First-principles data

## Sr2Mn(BO3)2 [#12], at 600 K
r²SCAN+U results
lattice thermal conductivity κL in the a direction: 1.8 W/m-K
κph ∥ b: 1.8 W/m-K
lattice part of the thermal conductivity along c: 1.6 W/m-K

## AgMg2GaS4 [I-42m], at 300 K
r2SCAN results
lattice thermal conductivity κL in the a direction: 3.7 W/m-K
κph ∥ b: 3.7 W/m-K
lattice part of the thermal conductivity along c: 3.1 W/m-K